Calculated properties

optB88-vdW//r²SCAN+rVV10 gives the reaction [C2H6N]* + MoCl5 → Cl* + [C2H6N]MoCl4 at a full inhibitor layer of (dimethylamino)trimethylsilane (bound by SiMe3(NMe2) + F* → C2H6N* + SiC3H9F; 2.5 per nm²) on F-terminated amorphous HfO2 (6.7 F nm⁻²) (cell footprint 1.19 nm²) (remark: not checked against measurements; an unconfirmed saddle; one patch of a glass that a learned potential made; the slab has a lower form) a transition-state energy referenced to the reactants at infinite separation of -0.16 eV and an activation barrier from the adsorbed state of 0.91 eV.
transition-state theory on rev-vdW-DF2//r²SCAN+rVV10 predicts that dicobalt hexacarbonyl tert-butylacetylene adsorbed on methylated amorphous SiO2 with 2.8 Si-CH3/nm² and 1.4 OH/nm² (model of SiOCH) (10 Pa gas pressure, 1.45 nm² cell) (remark: not checked against measurements; one patch of a glass that a learned potential made; the slab may have a lower form) has a log10 θ_mol,eq (fractional, non-reactive) at 250 °C of -9.2.